hexagonal ScCu5 (P6/mmm)
functional: GGA-PBEsol
elastic constant C33: 242.8 GPa
elastic constant C44: 52.49 GPa
Drude plasma energy (mean over directions): 5.438 eV
Drude plasma energy (in the basal plane): 4.279 eV
Drude plasma energy (along c): 7.217 eV
resistivity times mean free path, ρλ (mean over directions): 9.675 10⁻¹⁶ Ω m²

trigonal Hf5ZrO3 (P31m)
functional: HSE
elastic constant C33: 322.8 GPa
elastic constant C44: 123.5 GPa
Poisson's ratio (Hill average): 0.242
longitudinal speed of sound in a polycrystal: 5.247 km/s
transverse speed of sound in a polycrystal: 3.062 km/s
elastic Debye temperature: 406.1 K